{"compound": "Sn3HfS7Se", "space_group": "R3m", "method": "r2SCAN meta-GGA", "theoretical widest gap near the Fermi level [eV]": 0.934, "theoretical gap between filled and empty levels [eV]": 0.934}